{"compound": "orthorhombic Ag3 Al1 S4", "space_group": "Amm2, #38", "method": "DFT-PBEsol", "calculated band gap [eV]": 0.00}
{"compound": "tetragonal In1 Se1", "space_group": "P4_12_12, #92", "method": "r²SCAN+D3(BJ)", "calculated band gap [eV]": 1.93, "lab value": "In1 Se1 (ε and β): band gap 1.25 eV (298 K, direct, approximate)"}
{"compound": "orthorhombic Na2 Se3 Si1", "space_group": "Cmc2_1, #36", "system": "(001) biaxial strain, ε = +0.5%", "method": "M08-HX", "calculated band gap [eV]": 5.06}
{"compound": "monoclinic Ca5 S4 Se1", "space_group": "C2/m, #12", "method": "evGW0@r²SCAN", "calculated band gap [eV]": 4.46}
{"compound": "rhombohedral Mg1 Mn1 Pd2", "space_group": "R-3m, #166", "method": "HSE12s", "calculated band gap [eV]": 0.00}
{"compound": "tetragonal Br1 I1 Na2", "space_group": "P4/mmm, #123", "system": "P2/m-ordered, unlike-pair fraction 67%", "method": "DFT-HSE06", "calculated band gap [eV]": 4.89}
{"compound": "orthorhombic Fe14 Mn1 Si1", "space_group": "Cmmm, #65", "system": "ε = +2.25% along [100], all other strain components zero", "method": "DFT-PBEsol", "calculated band gap [eV]": 0.00}
{"compound": "cubic Cr6 In1 Si1", "space_group": "Pm-3, #200", "system": "(001) biaxial strain, ε = -1%", "method": "DFT (LDA)", "calculated band gap [eV]": 0.00}
{"compound": "tetragonal Se4 Sn5", "space_group": "I4/m, #87", "method": "DFT-r2SCAN", "calculated band gap [eV]": 0.00}
{"compound": "wurtzite CdSe", "space_group": "P6_3mc, #186", "system": "uniaxially strained by -2.4% along [1-100]", "method": "OFR2", "calculated band gap [eV]": 0.74, "lab value": "unstrained CdSe (wurtzite, P63mc): band gap 1.75 eV (300 K)"}
{"compound": "orthorhombic C6H10N2O4", "space_group": "Ibam, #72", "system": "pressurized to 6 GPa", "method": "DD-r²SCANH", "calculated band gap [eV]": 3.19}
{"compound": "BaSrZrTaO6", "space_group": "I-4m2", "method": "DFT-HSE06", "calculated band gap [eV]": 0.00}